- gas-phase ion-pair formation e⁻ + P(NH2)(NHtBu)2 → P(NH2)(NHtBu)⁻ + NHtBu⁺ (rearranged) + e⁻: PBE0-D3(BJ)//ωB97X-D3(BJ) (remark: not checked against measurements) thermodynamic threshold (T = 0 K) 7.66 eV
- gas-phase dissociative ionization e⁻ + Ge(allyl)Cl3 → Ge(allyl)Cl2 + Cl⁺ + 2 e⁻: CCSD(T)//ωB97X-D3(BJ) (remark: not checked against measurements) thermodynamic threshold (T = 0 K) 16.91 eV
- gas-phase dissociative ionization e⁻ + Y(NH2)(OEt)2 → Y(NH2)(OEt)⁺ + OEt + 2 e⁻: ωB97M-V//ωB97X-D3(BJ) (remark: not checked against measurements; a structure keeps a stray imaginary mode) thermodynamic threshold (T = 0 K) 10.18 eV
- the gas-phase dissociative electron attachment e⁻ + Cr(CO)4(NMe3) → Cr(CO)3(NMe3)⁻ + CO: ωB97M-V//ωB97X-D3(BJ) (remark: not checked against measurements; the double hybrid and the other functionals disagree) thermodynamic threshold (T = 0 K) 0.97 eV
- the gas-phase dissociative ionization e⁻ + Ni(CO)2(NCMe) → Ni(CO)(NCMe)⁺ + CO + 2 e⁻, NCMe: acetonitrile: CCSD(T)//ωB97X-D3(BJ) (remark: not checked against measurements; some of this molecule's thresholds have a large triples correction) thermodynamic threshold (T = 0 K) 7.89 eV
- the gas-phase dissociative ionization e⁻ + TeMe(NEt2) → Te(NEt2) + CH3⁺ + 2 e⁻: B2GP-PLYP-D3(BJ)//ωB97X-D3(BJ) (remark: not checked against measurements) thermodynamic threshold (T = 0 K) 11.73 eV
- the gas-phase dissociative ionization e⁻ + BCl2(NMe2) → BCl2 + NMe2⁺ (rearranged) + 2 e⁻: B2GP-PLYP-D3(BJ)//ωB97X-D3(BJ) (remark: not checked against measurements) thermodynamic threshold (T = 0 K) 11.08 eV
- gas-phase dissociative ionization e⁻ + Si(nBu)Cl3 → Si(nBu)Cl2⁺ + Cl + 2 e⁻: CCSD(T)//ωB97X-D3(BJ) (remark: not checked against measurements) thermodynamic threshold (T = 0 K) 11.60 eV
- gas-phase electron-impact process WCl5·thf + e⁻ → WCl5 + thf⁺ + 2 e⁻, thf: tetrahydrofuran: PBE0-D3(BJ)//ωB97X-D3(BJ) (remark: not checked against measurements) thermodynamic threshold (T = 0 K) 10.08 eV
- neutral pyridine loss from gaseous MoCl5(py) upon electron attachment to give MoCl5⁻, py: pyridine: r2SCAN-D4//ωB97X-D3(BJ) (remark: not checked against measurements) thermodynamic threshold (T = 0 K) -2.78 eV
- the gas-phase dissociative electron attachment e⁻ + CuCl(py) → Cu(py)⁻ (as loosely held pieces) + Cl, py: pyridine: CCSD(T)//ωB97X-D3(BJ) (remark: not checked against measurements) thermodynamic threshold (T = 0 K) 4.26 eV
- gas-phase ion-pair formation e⁻ + Hf(NMe2)3(OAc) → Hf(NMe2)3⁺ + OAc⁻ + e⁻: B2GP-PLYP-D3(BJ)//ωB97X-D3(BJ) (remark: not checked against measurements) thermodynamic threshold (T = 0 K) 7.95 eV
- gas-phase ion-pair formation e⁻ + Mo(CO)(PMe3) → Mo(CO)⁻ + PMe3⁺ + e⁻: CCSD(T)//ωB97X-D3(BJ) (remark: not checked against measurements; some of this molecule's thresholds have a large triples correction; a ground state's spin is unsure) thermodynamic threshold (T = 0 K) 8.56 eV
- gas-phase dissociative ionization e⁻ + Pt(C2Me2)(CO)2 → Pt(CO)2 + MeC≡CMe⁺ + 2 e⁻, C2Me2: 2-butyne: r2SCAN-D4//ωB97X-D3(BJ) (remark: not checked against measurements) thermodynamic threshold (T = 0 K) 10.44 eV
- gas-phase dissociative electron attachment e⁻ + AsMe2(SiMe3) → AsMe2 + SiMe3⁻: r2SCAN-D4//ωB97X-D3(BJ) (remark: not checked against measurements) thermodynamic threshold (T = 0 K) 1.96 eV
- the gas-phase dissociative electron attachment e⁻ + Sb(SMe)3 → Sb(SMe)2⁻ + SMe: PBE0-D3(BJ)//ωB97X-D3(BJ) (remark: not checked against measurements) thermodynamic threshold (T = 0 K) 0.71 eV